{"compound": "Al4 Li9 Sn5", "space_group": "P-3m1", "method": "r2SCAN, for the best-conducting or the mean polarisation", "remark": "above a zero of ε1 at 0.86 eV that is too damped to count", "first plasmon energy E_p (best-conducting or mean polarisation) [eV]": 13.10}
{"compound": "As2 Ba1 Cu2", "space_group": "P4/nmm", "method": "r2SCAN, for the best-conducting or the mean polarisation", "remark": "above a zero of ε1 at 1.97 eV that is too damped to count", "first plasmon energy E_p (best-conducting or mean polarisation) [eV]": 13.01}
{"compound": "SrAuCd", "space_group": "Pnma", "method": "r2SCAN, for the best-conducting or the mean polarisation", "first plasmon energy E_p (best-conducting or mean polarisation) [eV]": 7.67}
{"compound": "Ga2 Mg2 Zn1", "space_group": "P4/mbm", "method": "r2SCAN, for the best-conducting or the mean polarisation", "remark": "above a zero of ε1 at 1.00 eV that is too damped to count", "first plasmon energy E_p (best-conducting or mean polarisation) [eV]": 13.05}
{"compound": "Ba1 In2 Se1", "space_group": "P4/mmm", "method": "r2SCAN+rVV10, for the best-conducting or the mean polarisation", "first plasmon energy E_p (best-conducting or mean polarisation) [eV]": 11.40}
{"compound": "KRh2P2", "space_group": "I4/mmm", "method": "r2SCAN, for the best-conducting or the mean polarisation", "first plasmon energy E_p (best-conducting or mean polarisation) [eV]": 14.08}
{"compound": "Al2 Cu4 Pd1", "space_group": "C2/m", "method": "r2SCAN, for the best-conducting or the mean polarisation", "remark": "above a zero of ε1 at 2.58 eV that is too damped to count", "first plasmon energy E_p (best-conducting or mean polarisation) [eV]": 17.76}
{"compound": "Al1 Pt1 Sc1", "space_group": "Pnma", "method": "r2SCAN, for the best-conducting or the mean polarisation", "first plasmon energy E_p (best-conducting or mean polarisation) [eV]": 15.38}